Calculated properties

Rb2ZnCl4 (I4/mmm, No. 139)
functional: B3LYP
calculated minimum vertical band gap: 5.287 eV

ordered Zn0.75Cd0.25As2 (P-3m1, No. 164)
functional: MACE-MPA-0 (machine-learned potential)
highest Γ-point phonon frequency of the simulation cell: 160.2 cm^-1
ΔE_mix vs. P-3m1 CdAs2 and P-3m1 ZnAs2: 8.988 meV/atom

SrSnP (P4/nmm, No. 129)
functional: MACE-MPA-0 (machine-learned potential)
lowest Γ-point phonon frequency excluding acoustic modes (imaginary reported as negative): 39.34 cm^-1

Ti2S3Se (P-3m1)
functional: r²SCAN+D3(BJ)
electronic density of states near the Fermi level (within about 0.4 eV): 0.192 states/eV per atom